DFT results

Task: estimate the DFT-r2SCAN result for the Sn-N pair (Sn_Ge–N_Ge) in diamond-cubic Ge (-1 charge state, lattice parameters fixed at experimental values) (remark: such values missed their lab check; one k-point can split like atoms by about 0.3 eV).
Answer: initial-state EB(defective) − EB(pristine) for Ge 2p, averaged over 2 atoms 2.4 Å from the defect center 0.11 eV, defect-induced change in the 2p binding energy of one germanium atom 2.7 Å from the center of the defect (initial-state model, relative to the perfect crystal) -0.81 eV, defect-induced change in the 2p binding energy of one germanium atom 3.2 Å from the center of the defect (initial-state model, relative to the perfect crystal) -0.41 eV, initial-state EB(defective) − EB(pristine) for Ge 2p, averaged over 2 atoms 3.6 Å from the defect center -0.18 eV, initial-state EB(defective) − EB(pristine) for Ge 2p, averaged over 2 atoms 3.8 Å from the defect center -0.32 eV and initial-state EB(defective) − EB(pristine) for Ge 2p, averaged over 2 atoms 3.9 Å from the defect center -0.05 eV

Task: estimate the DFT-r2SCAN result for a substitutional N impurity at the Si site in zinc-blende SiGe (ordered alloy, q = -1) (remark: such values missed their lab check; metastable, as the same atoms form a lower defect; one k-point can split like atoms by about 0.3 eV).
Answer: initial-state EB(defective) − EB(pristine) for Ge 2p, averaged over 2 atoms 1.9 Å from the defect center 0.29 eV, defect-induced change in the 2p binding energy of one germanium atom 2.0 Å from the center of the defect (initial-state model, relative to the perfect crystal) 0.29 eV, defect-induced change in the 2p binding energy of one germanium atom 3.1 Å from the center of the defect (initial-state model, relative to the perfect crystal) -1.07 eV and initial-state EB(defective) − EB(pristine) for Ge 2p, averaged over 2 atoms 3.9 Å from the defect center -0.25 eV

Task: estimate the DFT-r2SCAN result for a vacancy of O in α-quartz GeO2 (P3121) (charge 0) (remark: such values missed their lab check).
Answer: defect-induced change in the 2p binding energy of one germanium atom 1.4 Å from the center of the defect (initial-state model, relative to the perfect crystal) 0.15 eV, defect-induced change in the 2p binding energy of one germanium atom 1.5 Å from the center of the defect (initial-state model, relative to the perfect crystal) 0.16 eV, defect-induced change in the 1s binding energy of one oxygen atom 2.5 Å from the center of the defect (initial-state model, relative to the perfect crystal) -0.05 eV, defect-induced change in the 1s binding energy of one oxygen atom 2.6 Å from the center of the defect (initial-state model, relative to the perfect crystal) 0.02 eV, defect-induced change in the 1s binding energy of one oxygen atom 2.7 Å from the center of the defect (initial-state model, relative to the perfect crystal) -0.04 eV and oxygen 1s initial-state core-level shift (CLS) in binding energy with respect to the pristine crystal, for the one atom with the lower value among 2 inequivalent types 2.8 Å from the center of the defect -0.21 eV